We ran r2SCAN meta-GGA on BaCu2SnS4 [P3121] and found that its volume per atom is 23.2 A^3/atom.

We ran linear response in PBEsol on Cu2La2I [No. 187] and found that its λep is 0.54.

We ran r2SCAN+rVV10 on demicheleite-(I) (BiSI) and found that its largest principal effective mass of holes is 1.74 m₀, its separation ΔE between the top valence band and the next lower band at the hole band edge is 0.11 eV, its minimum energy separation to the next conduction band for states near the CBM is 0.00 eV and its smallest separation ΔE_min to the next band for near-edge hole states is 0.00 eV.

We ran HSE06 hybrid DFT on CdBaAsI [No. 164] and found that its calculated minimum direct energy gap is 1.21 eV.